{"formula": "GaAl3N4", "sg": "Pm, No. 6", "xc": "r2SCAN", "remark": "signs depend on the cell's orientation", "piezoelectric polarisation per unit strain, e31 [C m⁻²]": 0.00, "piezoelectric polarisation per unit strain, e32 [C m⁻²]": -0.03, "piezoelectric polarisation per unit strain, e33 [C m⁻²]": 0.02, "piezoelectric polarisation per unit strain, e35 [C m⁻²]": -0.31}
{"formula": "Ag2InGaTe2Se2", "sg": "C2, No. 5", "xc": "r2SCAN+rVV10 and r2SCAN", "remark": "signs depend on the cell's orientation", "piezoelectric polarisation per unit strain, e34 [C m⁻²]": 0.24, "piezoelectric polarisation per unit strain, e36 [C m⁻²]": 0.00}